formula & symmetry & system & theory & result \\
\hline
MgPb$_{4}$SSe$_{4}$ & I4mm & +2.4% (110) biaxial strain & GGA-PBE & directionally averaged hole effective mass (harmonic mean) 0.241 mₑ; energy relative to the unstrained structure 9.405 meV atom⁻¹; mean in-plane stress σ$_{∥}$ (positive = tensile) 2.024 GPa \\
HfZr$_{2}$SnS$_{8}$ & I$\bar{4}$ & pressure: 4 GPa & GGA-PBE & directionally averaged hole effective mass (harmonic mean) 0.512 mₑ \\